tetragonal Ag1 Al1 O4 Zn2 [I-42m], carriers: electrons; PBEsol, with HSE06's band energies; best-axis electron mobility from a full-matrix-element calculation: 170 cm²/Vs; electron mobility perpendicular to the c axis in a tetragonal, trigonal or hexagonal crystal: 170 cm²/Vs; electron mobility along the c axis of a tetragonal, trigonal or hexagonal crystal: 150 cm²/Vs; electron mobility weighted by the density-of-states effective mass to the power 3/2: 27 cm²/Vs; electron momentum relaxation time: 29 fs; absolute value of the Seebeck coefficient S at n = 10¹⁸ cm⁻³ (n-type, same model): 300 μV/K